{"compound": "Ag₇Te₂S₂", "space_group": "C2/m", "method": "DFT-r2SCAN", "number of electrons in occupied 3p states per S atom": 4.9, "EF-referenced center of mass of the occupied S 3p partial DOS [eV]": -3.15}
{"compound": "C₆HN₂OS₄", "space_group": "Fdd2", "method": "r²SCAN+rVV10", "number of electrons in occupied 2p states per N atom": 3.3, "EF-referenced center of mass of the occupied N 2p partial DOS [eV]": -5.38, "number of electrons in occupied 3p states per S atom": 3.5, "EF-referenced center of mass of the occupied S 3p partial DOS [eV]": -5.40}
{"compound": "intermetallic SrPdIn", "space_group": "Pbcm", "method": "DFT-r2SCAN", "number of electrons in occupied 4d states per Pd atom": 9.5, "EF-referenced center of mass of the occupied Pd 4d partial DOS [eV]": -2.99, "number of electrons in occupied 5s states per In atom": 1.3, "EF-referenced center of mass of the occupied In 5s partial DOS [eV]": -5.63, "number of electrons in occupied 5p states per In atom": 2.5, "EF-referenced center of mass of the occupied In 5p partial DOS [eV]": -2.32}
{"compound": "Y₆InSi₂Se₃", "space_group": "C2/m", "method": "r²SCAN+rVV10", "number of electrons in occupied 4d states per Y atom": 2.0, "EF-referenced center of mass of the occupied Y 4d partial DOS [eV]": -2.68, "number of electrons in occupied 5s states per In atom": 1.2, "EF-referenced center of mass of the occupied In 5s partial DOS [eV]": -5.52, "number of electrons in occupied 5p states per In atom": 2.3, "EF-referenced center of mass of the occupied In 5p partial DOS [eV]": -1.34}
{"compound": "CrTiVO₆ (chromium titanium vanadium oxide)", "space_group": "P4₂nm", "method": "r²SCAN+U", "number of electrons in occupied 3d states per Cr atom": 4.0, "VBM-referenced center of mass of the occupied Cr 3d partial DOS [eV]": -2.53, "number of electrons in occupied 3d states per Ti atom": 1.9, "VBM-referenced center of mass of the occupied Ti 3d partial DOS [eV]": -4.25, "number of electrons in occupied 3d states per V atom": 2.8, "VBM-referenced center of mass of the occupied V 3d partial DOS [eV]": -4.65}
{"compound": "La2(SeO3)3", "space_group": "P-1", "method": "DFT-r2SCAN", "number of electrons in occupied 2p states per O atom": 4.8, "VBM-referenced center of mass of the occupied O 2p partial DOS [eV]": -2.33}
{"compound": "Cs₃In₂PuBr₉ (cesium indium plutonium bromide)", "space_group": "C2/m", "method": "r²SCAN+U", "number of electrons in occupied 5p states per Cs atom": 6.0, "EF-referenced center of mass of the occupied Cs 5p partial DOS [eV]": -9.00, "number of electrons in occupied 5s states per In atom": 1.6, "EF-referenced center of mass of the occupied In 5s partial DOS [eV]": -3.68, "number of electrons in occupied 5p states per In atom": 1.2, "number of electrons in occupied 6d states per Pu atom": 1.9}
{"compound": "Mg₂Al₂S₅ (magnesium aluminum sulfide)", "space_group": "P3̄m1", "method": "r²SCAN+rVV10", "number of electrons in occupied 3p states per Al atom": 1.6, "number of electrons in occupied 3p states per S atom": 5.0, "VBM-referenced center of mass of the occupied S 3p partial DOS [eV]": -2.69}
{"compound": "K₄Na₂Fe(HF₂)₃F₆", "space_group": "P2", "method": "r²SCAN+U", "number of electrons in occupied 2p states per F atom": 5.7, "VBM-referenced center of mass of the occupied F 2p partial DOS [eV]": -1.91}
{"compound": "Y5Mg4Zr", "space_group": "P4/mmm", "method": "DFT-r2SCAN", "number of electrons in occupied 4d states per Y atom": 2.4, "EF-referenced center of mass of the occupied Y 4d partial DOS [eV]": -1.07, "number of electrons in occupied 4d states per Zr atom": 3.1, "EF-referenced center of mass of the occupied Zr 4d partial DOS [eV]": -0.93}
{"compound": "intermetallic VNiPd₁₄", "space_group": "P4/mmm", "method": "DFT-r2SCAN", "number of electrons in occupied 3d states per V atom": 3.6, "EF-referenced center of mass of the occupied V 3d partial DOS [eV]": -2.16, "number of electrons in occupied 3d states per Ni atom": 8.7, "EF-referenced center of mass of the occupied Ni 3d partial DOS [eV]": -1.96, "number of electrons in occupied 4d states per Pd atom": 9.3, "EF-referenced center of mass of the occupied Pd 4d partial DOS [eV]": -2.72}
{"compound": "Pb2MgNpO8", "space_group": "Cmmm", "method": "DFT-r2SCAN", "number of electrons in occupied 6s states per Pb atom": 0.9, "VBM-referenced center of mass of the occupied Pb 6s partial DOS [eV]": -7.29, "number of electrons in occupied 6p states per Pb atom": 0.8, "VBM-referenced center of mass of the occupied Pb 6p partial DOS [eV]": -3.76, "number of electrons in occupied 6d states per Np atom": 1.6, "VBM-referenced center of mass of the occupied Np 6d partial DOS [eV]": -3.64}
{"compound": "GeSi₂O₆", "space_group": "C2/c", "method": "DFT-r2SCAN", "number of electrons in occupied 4s states per Ge atom": 0.5, "VBM-referenced center of mass of the occupied Ge 4s partial DOS [eV]": -7.91, "number of electrons in occupied 4p states per Ge atom": 1.0, "VBM-referenced center of mass of the occupied Ge 4p partial DOS [eV]": -4.40, "number of electrons in occupied 3p states per Si atom": 0.9, "VBM-referenced center of mass of the occupied Si 3p partial DOS [eV]": -4.39}
{"compound": "Y₆AgTe₃Se₂", "space_group": "C2/m", "method": "r²SCAN+rVV10", "number of electrons in occupied 4d states per Ag atom": 9.6, "EF-referenced center of mass of the occupied Ag 4d partial DOS [eV]": -5.58, "number of electrons in occupied 4d states per Y atom": 2.2, "EF-referenced center of mass of the occupied Y 4d partial DOS [eV]": -2.98, "number of electrons in occupied 5s states per Te atom": 1.6, "EF-referenced center of mass of the occupied Te 5s partial DOS [eV]": -12.68}
{"compound": "Fr₂NiF₅ (francium nickel fluoride)", "space_group": "P4/mmm", "method": "r²SCAN+U", "number of electrons in occupied 3d states per Ni atom": 7.9, "VBM-referenced center of mass of the occupied Ni 3d partial DOS [eV]": -2.76, "number of electrons in occupied 2p states per F atom": 5.7, "VBM-referenced center of mass of the occupied F 2p partial DOS [eV]": -2.03}
{"compound": "CuZnCoF₆ (copper zinc cobalt fluoride)", "space_group": "C2/c", "method": "r²SCAN+U", "number of electrons in occupied 2p states per F atom": 5.7, "VBM-referenced center of mass of the occupied F 2p partial DOS [eV]": -4.30}
{"compound": "Ti3Se3S", "space_group": "P63/m", "method": "DFT-r2SCAN", "number of electrons in occupied 3d states per Ti atom": 2.9, "EF-referenced center of mass of the occupied Ti 3d partial DOS [eV]": -2.52, "number of electrons in occupied 4p states per Se atom": 4.5, "EF-referenced center of mass of the occupied Se 4p partial DOS [eV]": -3.76, "number of electrons in occupied 3p states per S atom": 4.6, "EF-referenced center of mass of the occupied S 3p partial DOS [eV]": -5.35}
{"compound": "CaPdSi (calcium palladium silicide)", "space_group": "P2₁3", "method": "DFT-r2SCAN", "number of electrons in occupied 4d states per Pd atom": 9.4, "EF-referenced center of mass of the occupied Pd 4d partial DOS [eV]": -3.96, "number of electrons in occupied 3p states per Si atom": 3.3, "EF-referenced center of mass of the occupied Si 3p partial DOS [eV]": -2.72}
{"compound": "Ag9In2Sn", "space_group": "P4/mmm", "method": "DFT-r2SCAN", "number of electrons in occupied 4d states per Ag atom": 9.8, "EF-referenced center of mass of the occupied Ag 4d partial DOS [eV]": -5.08, "number of electrons in occupied 5s states per In atom": 1.4, "EF-referenced center of mass of the occupied In 5s partial DOS [eV]": -5.96, "number of electrons in occupied 5p states per In atom": 2.5, "EF-referenced center of mass of the occupied In 5p partial DOS [eV]": -3.36}
{"compound": "Y₅In₂Si₂ (yttrium indium silicide)", "space_group": "Cmce", "method": "DFT-r2SCAN", "number of electrons in occupied 3p states per Si atom": 3.1, "EF-referenced center of mass of the occupied Si 3p partial DOS [eV]": -2.37}
{"compound": "Bi₄(P₂Se₆)₃", "space_group": "P1̄", "method": "r²SCAN+rVV10", "number of electrons in occupied 6s states per Bi atom": 2.0, "VBM-referenced center of mass of the occupied Bi 6s partial DOS [eV]": -10.24, "number of electrons in occupied 6p states per Bi atom": 2.3, "number of electrons in occupied 3p states per P atom": 3.0, "number of electrons in occupied 4p states per Se atom": 4.4, "VBM-referenced center of mass of the occupied Se 4p partial DOS [eV]": -2.20}
{"compound": "CrNbMoO₆ (chromium niobium molybdenum oxide)", "space_group": "C2/c", "method": "r²SCAN+U", "number of electrons in occupied 2p states per O atom": 4.9, "VBM-referenced center of mass of the occupied O 2p partial DOS [eV]": -4.14}
{"compound": "KCe2NbO6", "space_group": "C2/m", "method": "r²SCAN+U", "number of electrons in occupied 3p states per K atom": 5.9, "VBM-referenced center of mass of the occupied K 3p partial DOS [eV]": -14.85, "number of electrons in occupied 5d states per Ce atom": 1.1, "VBM-referenced center of mass of the occupied Ce 5d partial DOS [eV]": -5.05, "number of electrons in occupied 4f states per Ce atom": 1.2, "VBM-referenced center of mass of the occupied Ce 4f partial DOS [eV]": -0.51}
{"compound": "intermetallic CaHg₃", "space_group": "P6₃/mmc", "method": "DFT-r2SCAN", "number of electrons in occupied 5d states per Hg atom": 10, "EF-referenced center of mass of the occupied Hg 5d partial DOS [eV]": -7.65}
{"compound": "Y₂MnIr₃P₄ (yttrium manganese iridium phosphide)", "space_group": "P4̄m2", "method": "DFT-r2SCAN", "number of electrons in occupied 3p states per P atom": 3.6, "EF-referenced center of mass of the occupied P 3p partial DOS [eV]": -5.18}
{"compound": "Sr21In8Pb7", "space_group": "Fm-3m", "method": "DFT-r2SCAN", "number of electrons in occupied 6p states per Pb atom": 4.3, "EF-referenced center of mass of the occupied Pb 6p partial DOS [eV]": -0.77}
{"compound": "HfNbCN", "space_group": "R3m", "method": "DFT-r2SCAN", "number of electrons in occupied 2p states per N atom": 4.1, "EF-referenced center of mass of the occupied N 2p partial DOS [eV]": -5.37}
{"compound": "Yb₂Te₅O₁₃", "space_group": "P1̄", "method": "r²SCAN+rVV10", "number of electrons in occupied 5p states per Te atom": 1.9, "VBM-referenced center of mass of the occupied Te 5p partial DOS [eV]": -4.33, "number of electrons in occupied 2p states per O atom": 5.0, "VBM-referenced center of mass of the occupied O 2p partial DOS [eV]": -2.78}
{"compound": "intermetallic Zr₂PtAuAl₂", "space_group": "P6̄m2", "method": "DFT-r2SCAN", "number of electrons in occupied 3p states per Al atom": 2.5, "EF-referenced center of mass of the occupied Al 3p partial DOS [eV]": -3.04}
{"compound": "Li₂BaBe₄O₆ (lithium barium beryllium oxide)", "space_group": "P4/ncc", "method": "DFT-r2SCAN", "number of electrons in occupied 5p states per Ba atom": 5.8, "VBM-referenced center of mass of the occupied Ba 5p partial DOS [eV]": -10.65, "number of electrons in occupied 2p states per O atom": 5.1, "VBM-referenced center of mass of the occupied O 2p partial DOS [eV]": -2.08}
{"compound": "LaAc₃N₄ (lanthanum actinium nitride)", "space_group": "Cmmm", "method": "DFT-r2SCAN", "number of electrons in occupied 5f states per Ac atom": 0.4, "EF-referenced center of mass of the occupied Ac 5f partial DOS [eV]": -2.38, "number of electrons in occupied 2p states per N atom": 4.0, "EF-referenced center of mass of the occupied N 2p partial DOS [eV]": -1.50}
{"compound": "Sr₂CrSnO₆ (strontium chromium tin oxide)", "space_group": "C2/m", "method": "r²SCAN+U", "number of electrons in occupied 3d states per Cr atom": 3.9, "VBM-referenced center of mass of the occupied Cr 3d partial DOS [eV]": -3.31, "number of electrons in occupied 5s states per Sn atom": 0.6, "VBM-referenced center of mass of the occupied Sn 5s partial DOS [eV]": -7.38, "number of electrons in occupied 5p states per Sn atom": 0.9, "VBM-referenced center of mass of the occupied Sn 5p partial DOS [eV]": -4.68}